Ti4NbN4 (I4/m); r2SCAN meta-GGA; volume 10.7 Å^3/atom
V2Cr3Si (P-3m1); r2SCAN meta-GGA; volume 12.6 Å^3/atom
Al3VO6 (R3); r2SCAN+U; volume 8.9 Å^3/atom
W2FePd (Pmm2); r2SCAN meta-GGA; volume 14.5 Å^3/atom